Simulation summary

## LiI2 [P42/mnm]
r2SCAN+rVV10 results
net magnetization: 0.00 μ_B/atom

## In11 Lu1 P12 S48 [P2], nonmagnetic calculation
r2SCAN+rVV10 results
enthalpy of formation: -0.53 eV/atom

## intermetallic La<sub>5</sub>LuIn<sub>2</sub> [Pmmm]
DFT (r2SCAN) results
ΔE vs. competing phases: 23 meV per atom

## intermetallic RbAu [P6<sub>3</sub>/mmc]
r2SCAN+rVV10 results
enthalpy of formation: -0.26 eV/atom

## cadmium gallium telluride (CdGa<sub>2</sub>Te<sub>4</sub>) [I-42m]
DFT (r2SCAN) results
electronic contribution to the dielectric constant: 9.02

## titanium copper hydride (Ti<sub>4</sub>CuH<sub>5</sub>) [I-4m2]
DFT (r2SCAN) results
highest magnetic moment on any atom: 0.25 Bohr magnetons
saturation magnetisation μ_0M_s: 0.00 T
abs(P(E<sub>F</sub>)): 0.0 %
energy change from FM to the most stable non-FM ordering: -7 meV per magnetic atom

## Cs2HfSe2S [C2221]
r2SCAN+rVV10 results
theoretical density: 5.01 g cm⁻³
cohesive energy: 4.47 eV/atom

## strontium platinum antimonide (SrPtSb) [I4<sub>1</sub>md]
r2SCAN+rVV10 results
net magnetization: 0.00 μ_B/atom

## potassium aluminum fluoride (KAlF<sub>4</sub>) [P4/mbm]
r2SCAN+rVV10 results
net magnetization: 0.00 μ_B/atom

## HfGeTe4 [Cmc21]
r2SCAN+D4 results
enthalpy of formation: -0.53 eV/atom

## cerium thorium oxide (CeThO<sub>4</sub>) [I4<sub>1</sub>/amd]
hybrid DFT (HSE06) results
calculated minimum direct energy gap: 3.52 eV

## strontium titanium nitride (SrTiN<sub>2</sub>) [P4/nmm]
DFT (r2SCAN) results
electronic part of the relative permittivity at the r²SCAN level: 7.27

## In4 O4 Si1 [I4<sub>1</sub>/a]
r2SCAN, averaged at 300 K results
mean hole effective mass m<sub>h</sub>*: 0.82 m_0

## intermetallic SrRh<sub>3</sub>Tl<sub>5</sub> [P6/mmm]
DFT (r2SCAN) results
remark: the magnetic order is undecided
highest magnetic moment on any atom: 0.24 Bohr magnetons
saturation magnetisation μ_0M_s: 0.04 T
abs(P(E<sub>F</sub>)): 32 %
energy change from FM to the most stable non-FM ordering: -0.3 meV per magnetic atom

## MgPt2Al2 [P-3m1], wavelength: 633, thickness: 10
DFT (PBE) results
chroma √(a*² + b*²): 10
α<sub>sol</sub> (flat surface): 40 %
visible light transmittance of a film 10 nm thick: 33 %
width of the energy window where the principal components of Re ε differ in sign: 0.00 eV
reflectance difference between polarizations at 633 nm: 6 points

## monoclinic NbAgNa2Se4 [C2, #5]
r2SCAN+rVV10 results
theoretical density: 4.92 g cm⁻³
ΔE vs. competing phases: 21 meV per atom
cohesive energy: 3.78 eV/atom